Simulation summary

Crystal	Symmetry	Theory	Calculated electronic band gap [eV]	experiment
trigonal MgCd2Se2Te	P3m1	DFT (PBEsol)	0.6	-
WO3	Pm-3m	DFT (PBEsol)	0.6	WO3 (monoclinic): band gap 2.6 eV (approximate value)